Calculations on MoW2Ru9 (P-3m1, trigonal) with PBEsol+SOC yield a density of states within about 0.4 eV of the Fermi energy of 0.914 states/eV per atom.
With PBEsol+SOC, we obtain for GdCo3B2 (P6/mmm, hexagonal) a density of states within about 0.4 eV of the Fermi energy of 0.634 states/eV per atom, a highest spin magnetic moment among all atomic sites of 6.742 μB and a magnitude of the largest atomic orbital magnetic moment of 0.033 μB.
With r2SCAN meta-GGA, we obtain for FeSnSi (I4/mmm, tetragonal) a density of states within about 0.4 eV of the Fermi energy of 0.431 states/eV per atom, a spin polarisation near the Fermi level of -16.40 %, a maximum phonon frequency at Γ (simulation cell) of 419.7 cm⁻¹, a highest spin magnetic moment among all atomic sites of 1.377 μB and a formation energy referenced to the P4/mmm phases of FeSi2 and FeSn2 of 106.2 meV/atom.
With r2SCAN meta-GGA, we obtain for Hf2Ti4CN5 (P3m1, trigonal) a density of states within about 0.4 eV of the Fermi energy of 0.352 states/eV per atom.
Calculations on VCr2Co6Al3 (Immm, orthorhombic) with DFT (PBEsol) yield a density of states within about 0.4 eV of the Fermi energy of 0.780 states/eV per atom, a spin polarisation near the Fermi level of 78.76 %, a Voigt–Reuss–Hill shear modulus of 104.6 GPa, an aggregate Young's modulus Y (VRH) of 270.6 GPa, a maximum phonon frequency at Γ (simulation cell) of 385.6 cm⁻¹ and a highest spin magnetic moment among all atomic sites of 1.730 μB.
Calculations on Ta3AlC2 (P6_3/mmc, hexagonal) (+1.5% uniaxial strain along [0001]) with r2SCAN+SOC yield a density of states within about 0.4 eV of the Fermi energy of 0.163 states/eV per atom, an E(ε) − E(0) of 3.085 meV/atom and a tension-positive uniaxial stress of 5.079 GPa.
With HSE06 hybrid DFT, we obtain for Ag2Pd2Al3 (Imm2, orthorhombic) (remark: doubtful: it relaxed to a cell whose proportions differ from the given one's by over 8%) a density of states within about 0.4 eV of the Fermi energy of 0.271 states/eV per atom and a formation energy referenced to the Immm phases of Ag4Al3 and Pd4Al3 of -36.65 meV/atom.
Calculations on FePtNi10 (C2/m, monoclinic) with r2SCAN+rVV10 yield a density of states within about 0.4 eV of the Fermi energy of 0.946 states/eV per atom, a spin polarisation near the Fermi level of -69.60 %, a highest spin magnetic moment among all atomic sites of 3.235 μB and a formation energy referenced to the Cmmm phases of FeNi5 and PtNi5 of 8.626 meV/atom.
With optB88-vdW, we obtain for TiW2N3 (R32) a density of states within about 0.4 eV of the Fermi energy of 0.335 states/eV per atom.
Calculations on LaBiRuAlO6 (R3) with r2SCAN+SOC yield a density of states within about 0.4 eV of the Fermi energy of 0.299 states/eV per atom, a highest spin magnetic moment among all atomic sites of 0.737 μB and a magnitude of the largest atomic orbital magnetic moment of 0.119 μB.
Calculations on In2Ge2ScGaTe6 (C2, monoclinic) with DFT-LDA yield a density of states within about 0.4 eV of the Fermi energy of 0.330 states/eV per atom.
Calculations on Ta3Nb2Bi (Cmmm, orthorhombic) with DFT (PBEsol) yield a density of states within about 0.4 eV of the Fermi energy of 0.735 states/eV per atom, a maximum phonon frequency at Γ (simulation cell) of 221.2 cm⁻¹ and a formation energy referenced to the Cmmm phases of Nb5Bi and Ta5Bi of 11.94 meV/atom.
Calculations on HfIn3 (Fmmm, orthorhombic) with SG4 yield a density of states within about 0.4 eV of the Fermi energy of 0.358 states/eV per atom.
Calculations on Hf3Al4B2 (R32, rhombohedral) with r2SCAN meta-GGA yield a density of states within about 0.4 eV of the Fermi energy of 0.139 states/eV per atom and a maximum phonon frequency at Γ (simulation cell) of 618.6 cm⁻¹.
With r2SCAN meta-GGA, we obtain for BaRhSi3 (Fmm2) a density of states within about 0.4 eV of the Fermi energy of 0.402 states/eV per atom and a maximum phonon frequency at Γ (simulation cell) of 324.9 cm⁻¹.
With HSE06 hybrid DFT, we obtain for Y6AlCr2N3 (C2/m) (remark: not the ground state) a density of states within about 0.4 eV of the Fermi energy of 0.456 states/eV per atom, a spin polarisation near the Fermi level of 3.15 %, a highest spin magnetic moment among all atomic sites of 4.418 μB and a formation energy referenced to the R-3m phases of Y2CrN and Y2AlN of -2.142 meV/atom.
Calculations on ordered Sr0.5Ca0.5Rh2Sn2 (Cmmm, orthorhombic) with DFT-LDA yield a density of states within about 0.4 eV of the Fermi energy of 0.476 states/eV per atom.
With r2SCAN+SOC, we obtain for Ta2NbV3Mn6 (Cmmm) a density of states within about 0.4 eV of the Fermi energy of 0.356 states/eV per atom.
Calculations on CaNi3Al2 (P6/mmm, hexagonal) with GAM yield a density of states within about 0.4 eV of the Fermi energy of 0.506 states/eV per atom.
With DFT (PBEsol), we obtain for CaAlSnGe2 (Cm, monoclinic) a density of states within about 0.4 eV of the Fermi energy of 0.246 states/eV per atom and a maximum phonon frequency at Γ (simulation cell) of 251.9 cm⁻¹.
With HSE06 hybrid DFT, we obtain for Nb4CuIn (I422, tetragonal) a density of states within about 0.4 eV of the Fermi energy of 0.673 states/eV per atom.
With HSE06 hybrid DFT, we obtain for TiNbVBi (I4/mmm) a density of states within about 0.4 eV of the Fermi energy of 0.511 states/eV per atom, a maximum phonon frequency at Γ (simulation cell) of 260.2 cm⁻¹ and a formation energy referenced to the P4/mmm phases of Ti2VBi and Nb2VBi of -11.81 meV/atom.
Calculations on V2MoCr (Cmmm) with HSE06 hybrid DFT yield a density of states within about 0.4 eV of the Fermi energy of 0.673 states/eV per atom.
With r2SCAN meta-GGA, we obtain for AlAu (P-6m2, hexagonal) (1 + 1 superlattice) a density of states within about 0.4 eV of the Fermi energy of 0.302 states/eV per atom, an isotropically averaged Drude plasma energy of 8.068 eV, a Drude ħω_p (ab-plane component) of 7.895 eV, a Drude plasma energy ħω_p along the c axis of 8.403 eV, an orientation-averaged ρλ product of 9.612 10⁻¹⁶ Ω m² and an ab-plane ρ × λ of 10.14 10⁻¹⁶ Ω m².
Calculations on WS3 (P6/mmm) with HSE06 hybrid DFT yield a density of states within about 0.4 eV of the Fermi energy of 0.344 states/eV per atom.
Calculations on TiHg (P4/mmm) with HSE06 hybrid DFT (remark: doubtful: the cells may be in different spin or electronic states, so their differences needn't come from the stated change) yield a density of states within about 0.4 eV of the Fermi energy of 0.477 states/eV per atom.
Calculations on Co2Al2Si (C2/m, monoclinic) with DFT-LDA yield a density of states within about 0.4 eV of the Fermi energy of 0.578 states/eV per atom.
With rev-vdW-DF2, we obtain for MgLaZn2In (F222, orthorhombic) a density of states within about 0.4 eV of the Fermi energy of 0.603 states/eV per atom.
With HSE06 hybrid DFT, we obtain for HfTaW4C4 (P2/m, monoclinic) a density of states within about 0.4 eV of the Fermi energy of 0.337 states/eV per atom and a maximum phonon frequency at Γ (simulation cell) of 711.6 cm⁻¹.
With AM05, we obtain for Sc3HfTa2P6 (C2/m, monoclinic) (on the lattice of Sc3HfZr2P6) a density of states within about 0.4 eV of the Fermi energy of 0.414 states/eV per atom.
Calculations on Sn5SiP6 (Cm, monoclinic) with rVV10 yield a density of states within about 0.4 eV of the Fermi energy of 0.126 states/eV per atom, a Voigt–Reuss–Hill shear modulus of 20.74 GPa, an aggregate Young's modulus Y (VRH) of 52.20 GPa, a maximum phonon frequency at Γ (simulation cell) of 400.8 cm⁻¹, a formation energy referenced to the R3m phases of SnP and SiP of 20.60 meV/atom and a ν (Hill average) of 0.259.
Calculations on Sr4AgAu3Bi4 (Cm) with HSE06 hybrid DFT yield a density of states within about 0.4 eV of the Fermi energy of 0.047 states/eV per atom.